Computed values

DFT-r2SCAN predicts that Ni9SnSb2 (P4/mmm) has a resistivity–mean free path product along the worst axis of 20.7 ×10⁻¹⁶ Ω m².
DFT-r2SCAN gives La2Rh4PdAs3 (#115) a resistivity–mean free path product along the worst axis of 36.5 ×10⁻¹⁶ Ω m².
DFT-r2SCAN gives Sr6Ag2In (#71) a resistivity–mean free path product along the worst axis of 59.2 ×10⁻¹⁶ Ω m².
DFT-r2SCAN predicts that Mg3CoPd2Sn3 (P-62m) has a resistivity–mean free path product along the worst axis of 23.6 ×10⁻¹⁶ Ω m².